First-principles data

KGaGe2S6 in P1 by HSE06 => calculated E_gap 3.71 eV
NaPt2Se3 in R-3m by HSE06 => calculated E_gap 1.34 eV
Na4Mn3O8 in F222 by r2SCAN+U => calculated E_gap 0.69 eV
V2O5 in Fdd2, orthorhombic by HSE06 => calculated E_gap 4.17 eV; vs experiment: V2O5 (Pmmn): band gap = 2.1 eV